Computed values

| Compound | Symmetry | Method | Shear modulus [GPa] | Elastic modulus (E) [GPa] |
|---|---|---|---|---|
| Al₃Ni₂U | P6/mmm | r2SCAN | 91 | 219 |